Computed values

At the WC level, NbVO4 (Cmmm) (+1.5% uniaxial strain along [001]) shows a net spin moment of 0.3 Bohr magnetons per atom. According to PBE+U, Gd2Rh3Si5 (Ibam) has a net spin moment of 0.0 Bohr magnetons per atom. At the PBEsol+U level, CoF2 (P4_2/mnm) shows a net spin moment of 1.0 Bohr magnetons per atom. At the BLYP level, CuAsF4 (Cmmm) (at 8 GPa) shows a net spin moment of 0.0 Bohr magnetons per atom. According to LDA, Ti4Cu5Ni (P4/mmm) (fixed Ti4Co5Ni cell) (remark: doubtful) has a net spin moment of 0.0 Bohr magnetons per atom. According to PBE, V6Rh7Ga16 (Fm-3m) has a net spin moment of 0.4 Bohr magnetons per atom. At the r2SCAN level, Ti3VO8 (Cm) (biaxial ε_∥ = -1%, (001) plane) shows a net spin moment of 0.1 Bohr magnetons per atom. At the r2SCAN+rVV10 level, a sheet of Bi3TiTe6 shows a net spin moment of 0.1 Bohr magnetons per atom. At the LDA level, BiFeO3 (R3m) shows a net spin moment of 0.7 Bohr magnetons per atom. Experiment gives BiFeO3 (perovskite) a saturation moment per atom of 0.01 μB (in a saturating field, 5 K, weak ferromagnetism of canted antiferromagnet, epitaxial film, SQUID magnetometry). According to PW91, Fe2PtNi9 (P4/mmm) (biaxial ε_∥ = +4.5%, (100) plane) has a net spin moment of 0.9 Bohr magnetons per atom. According to RPBE, perovskite KNiF3 (Pm-3m) has a net spin moment of 0.0 Bohr magnetons per atom. According to rSCAN, WMn (Cmmm) has a net spin moment of 1.0 Bohr magnetons per atom.